First-principles data

PBEsol+D3 predicts that CuAl2O4 spinel has a density of states within about 0.4 eV of the Fermi level of 0.490 states/eV per atom, a spin polarisation near the Fermi level of -67.74 % and a largest spin moment on one atom of 0.629 μB.
DFT (PBEsol) gives In5B2Sb3As4 [No. 160] a density of states within about 0.4 eV of the Fermi level of 0.127 states/eV per atom.
SCAN+rVV10 gives NiAs-type IrSn a density of states within about 0.4 eV of the Fermi level of 0.464 states/eV per atom.
HISS gives Hf4TaW3Si4 [No. 121] (ε_biax = -2.25% in the (001) plane, all other strains zero) (remark: doubtful) a density of states within about 0.4 eV of the Fermi level of 0.329 states/eV per atom.